According to r2SCAN, Hf2InKO6 (space group P4/mmm) (at 5 GPa) has a lattice constant a of 4.025 Å, a lattice constant c of 8.032 Å, a density of 7.744 g/cm³, a mean distance to the nearest neighbour of 2.159 Å, a shortest distance from In to its first shell of neighbours of 2.625 Å and a longest distance from In to its first shell of neighbours of 2.846 Å. According to PBE+D3(BJ), TaHfS2Se2 (space group Pm) (biaxial ε_∥ = -1.5%, (100) plane) has a lattice constant a of 5.962 Å, a lattice constant b of 3.448 Å, a lattice constant c of 5.998 Å, a density of 7.831 g/cm³, a mean distance to the nearest neighbour of 2.517 Å and a shortest distance from Se to its first shell of neighbours of 2.587 Å. According to r2SCAN, TaHf2LuO8 (space group I-4) has a mean electron effective mass of 1.89 electron masses. At the PBE level, GeHf5N8 (space group I-4) (-1% biaxial strain in the (001) plane) shows a lattice constant a of 7.415 Å, a lattice constant c of 6.681 Å, a density of 9.738 g/cm³, a mean distance to the nearest neighbour of 1.989 Å, a shortest distance from N to its first shell of neighbours of 1.913 Å and a longest distance from N to its first shell of neighbours of 2.229 Å. According to PBEsol, Ni6CoMn (space group P4/mmm) (biaxial ε_∥ = +0.8%, (001) plane) has a strain normal to the (001) plane of -0.912 %. According to SevenNet-l3i5+D3(BJ) (machine-learned potential), Cs3BrI2 (space group C2/m) (biaxial ε_∥ = +2%, (010) plane) has a volume of 46.1 Å³ per atom. According to PBE, elpasolite Cs2LiYCl6 (space group Fm-3m) (remark: without LO-TO splitting) has a highest zone-center phonon frequency of 267 cm⁻¹. At the PBEsol level, beta-tin nitride shows a volume of 16.6 Å³ per atom. According to PBEsol, a 2D slab of CdCl2 (cadmium chloride) (biaxially strained in plane by +1.6%) has a lowest optical phonon at the zone centre (negative if imaginary) of 125.2 cm⁻¹. According to PBEsol, Ni2GeSi (space group P21/m) (+2.4% strain along the [100] axis, no transverse cell relaxation) (remark: doubtful) has an energy relative to the unstrained cell of 6.026 meV/atom. According to PBE, Mn6Er3Ge2 (space group Im-3m) has a volume of 16.8 Å³ per atom. According to PBE+U, VCrFeO6 (space group P42nm) has a formation energy of -2.00 eV per atom.